First-principles data

Ti3Nb2Hf2C7 in R-3m, B-on-C substitution (next to 3 Hf and 3 Nb), x_B = 4.76% | HSE | average DOS within approximately ±0.4 eV of the Fermi level: 0.159 states/eV per atom
SnZn2Au8 in C2/m | vdW-DF2 | average DOS within approximately ±0.4 eV of the Fermi level: 0.272 states/eV per atom
AlIrSc2 in P4/mmm, neutral vacant Al site, 32-atom simulation cell | SCAN+rVV10 | average DOS within approximately ±0.4 eV of the Fermi level: 0.494 states/eV per atom
WNb2Se4S2 in Cm | r2SCAN+D3(BJ) | average DOS within approximately ±0.4 eV of the Fermi level: 0.293 states/eV per atom
MoN in P3m1 | HSEsol | average DOS within approximately ±0.4 eV of the Fermi level: 0.437 states/eV per atom
Pd2Cu7AlSn2 in Imm2 | r²SCAN | average DOS within approximately ±0.4 eV of the Fermi level: 0.317 states/eV per atom
TaMo2TiS8 in P-6m2, Se-on-S substitution (site 1 of 4), x_Se = 4.17% | MS1 | average DOS within approximately ±0.4 eV of the Fermi level: 0.286 states/eV per atom
AlInRh4Sc2 in P4/mmm | BEEF-vdW | average DOS within approximately ±0.4 eV of the Fermi level: 0.342 states/eV per atom
SnYSe2O in P4/nmm | HISS | average DOS within approximately ±0.4 eV of the Fermi level: 0.109 states/eV per atom
La3YNi8 in Cm, neutral Ni vacancy (site 4 of 4), 36-atom cell | BEEF-vdW | average DOS within approximately ±0.4 eV of the Fermi level: 0.712 states/eV per atom
Ti2NbTa3C6 in P3m1, neutral vacant Ta site (site 1 of 3), 48-atom simulation cell | r2SCAN+SOC | average DOS within approximately ±0.4 eV of the Fermi level: 0.267 states/eV per atom
Nb3Ag2 in Fmmm | r²SCAN | average DOS within approximately ±0.4 eV of the Fermi level: 0.623 states/eV per atom | isotropic shear modulus μ (Hill approximation): 58.16 GPa | VRH Young's modulus: 154.8 GPa | Hill-averaged Poisson ratio: 0.331 | polycrystalline longitudinal elastic wave velocity v_l: 4.980 km s⁻¹ | shear sound speed (polycrystalline): 2.503 km s⁻¹
BiAu2Mg in P4/mmm, neutral Au on the Mg site, 32-atom simulation cell | r2SCAN+SOC | average DOS within approximately ±0.4 eV of the Fermi level: 0.335 states/eV per atom
Zn3Zr in P63/mmc | GGA-PBEsol | average DOS within approximately ±0.4 eV of the Fermi level: 0.395 states/eV per atom
Hf2CSn in R-3m, Y-on-Hf substitution, substituted fraction x = 1/14 | MS1 | average DOS within approximately ±0.4 eV of the Fermi level: 0.410 states/eV per atom
Al3Ru8Ti5 in P2/m, neutral vacant Ru site (next to 6 Ru and 8 Ti), 32-atom simulation cell | r²SCAN | average DOS within approximately ±0.4 eV of the Fermi level: 0.470 states/eV per atom